First-principles data

[HSE06 hybrid DFT] tetragonal Ba1 Cr1 S2(100) surface (No. 129), 6.8 Å film (remark: doubtful): calculated band gap = 0.77 eV
[HSE06 hybrid DFT] MgLaPdSi2 (I-4m2): calculated band gap = 0.00 eV
[HISS] hexagonal Cu3 Ir1 (No. 194): calculated band gap = 0.00 eV
[r2SCAN meta-GGA] cubic Cu3 O4 Zn1 (No. 221): calculated band gap = 0.00 eV